First-principles data

* La2SnI2 (space group P-3m1), sheet, 1 layer: HSEsol computed smallest direct gap 0.735 eV
* 6R-tantalum(IV) sulfide: rVV10 density of states within about 0.4 eV of the Fermi level 0.548 states/eV per atom
* rocksalt calcia, Ca-site Bi, 1-in-16 replacement: r2SCAN+D3(BJ)-ATM net spin moment of the cell 1 μB, largest spin moment on one atom 0.225 μB
* IrRhCoAl3 (space group #99): DFT-PBEsol lowest optical phonon at the zone centre (negative if imaginary) 111.8 cm⁻¹
* Ta3TiV6Cu2 (space group #160): r2SCAN+SOC (remark: doubtful: it includes the strain energy of another functional's geometry) formation energy 0.0 eV per atom
* Fe3RhPd2 (1 0 0) surface (space group #65), 5.7-Å-thick slab: DFT (r2SCAN) magnetic moment 1.9 μB per atom
* TaW3S5Se3 (space group #6), W-site Mo (next to 2 S and 4 Se), 1-in-6 replacement: v2-sregTM density of states within about 0.4 eV of the Fermi level 0.233 states/eV per atom
* Ba2CdSb2 (space group #36): hybrid DFT (HSE06) computed widest gap near the Fermi level 1.059 eV, computed gap between filled and empty levels 1.059 eV
* SnSi7Ge8 (space group P3m1), neutral Ge vacancy (site 2 of 4), 32-atom cell, from the pure elements: MACE-MPA-0 (machine-learned potential) formation energy 2.7 eV
* SrNi4SbAs2 (space group #123), neutral O at an interstitial site, 32-atom host supercell: hybrid DFT (HSE06) density of states within about 0.4 eV of the Fermi level 0.468 states/eV per atom
* La2Pd3IrSn4 (space group #21), Pd-site Ni (4-fold site), 1-in-9 replacement: DFT (r2SCAN) lattice constant a 6.423 Å, lattice constant b 6.438 Å, lattice constant c 10.82 Å, mean distance from the doped site to its 4 nearest neighbours 2.540 Å, change in volume per atom -0.768 %
* ZnGa2Se4 (zinc selenogallate) (space group #111), Se-site Bi, 1-in-16 replacement: DD-RSH-CAM computed widest gap near the Fermi level 1.035 eV, computed gap between filled and empty levels 1.035 eV, net spin moment of the cell 1 μB, largest spin moment on one atom 0.289 μB; vs measured: undoped ZnGa2Se4 (phase not stated): band gap = 2.2 eV (298 K, approximate; structure uncertain)